[r2SCAN] monoclinic Ga2O3, oxygen interstitial adjacent to a zirconium atom occupying a gallium lattice site (O(i)–Zr(Ga)), net charge +1, Ga and O sites with coordination numbers 6 and 3 respectively, defect symmetry C1 (remark: the structure may be metastable in r2SCAN): bond length O-O (at the defect, 80-site cell, one k-point) = 1.522 Å, net spin moment = 0 μB
[r²SCAN+rVV10] non-crystalline Al2O3 carrying 7.2 OH per nm² of surface, surface O atom (bonded to O and 2 Al; 2.3 Å below the adsorbate-free surface's top heavy atom) beside reacted F2 (split into 2 × F (on Al)), coverage = 0.90/nm2 (remark: one small patch, and a learned potential made the glass; the surface is metastable, as it has a lower form; other products may be lower): bond length O-O = 1.48 Å, shortest bond length O-Al = 1.81 Å, longest bond length O-Al = 1.96 Å
[r2SCAN] GaInO4Zn in No. 10, oxygen interstitial adjacent to a hafnium atom occupying an indium lattice site (O(i)–Hf(In)), ordered rows of Ga and Zn, defect charge +1, C1 (pseudo-Cs) symmetry: bond length O-O (at the defect) = 1.452 Å, net spin moment = 0 μB
[r2SCAN] rutile O2Sn in No. 136, oxygen interstitial (O(i)), +1 charge state, C1 symmetry, close to C2: bond length O-O (at the defect) = 1.335 Å, net spin moment = 1 μB
[r²SCAN+rVV10] clean Ir(111) surface, O atom (bonded to O, and to Ir of the surface; one of 2 alike) of intact adsorbed O2, coverage = 0.98/nm2: bond length O-O = 1.39 Å, bond length O-Ir (to the surface) = 1.96 Å, height above the adsorbate-free surface's top heavy atom = 2.0 Å
[RPBE at r²SCAN's lattice] c-In2O3, oxygen interstitial adjacent to a gallium atom occupying an indium lattice site (O(i)–Ga(In)), charge state 0, C1 symmetry: bond length O-O (at the defect) = 1.498 Å
[r²SCAN+rVV10] OH-terminated 4H-SiC(0001) (one OH per surface Si atom), O atom (bonded to O of the surface; accepting 2 H bonds from O) of adsorbed atomic O, coverage = 1.02/nm2 (remark: an idealized termination; at best metastable, as a reacted form is lower): bond length O-O (to the surface) = 1.47 Å, shortest hydrogen-bond length from H to its acceptor (accepted from O) = 1.53 Å, height above the adsorbate-free surface's top heavy atom = 1.0 Å
[RPBE at r²SCAN's lattice] α-quartz SiO2 in P3221, Ge on Si's site next to interstitial O, charge 0, C1 symmetry: bond length O-O (at the defect) = 1.494 Å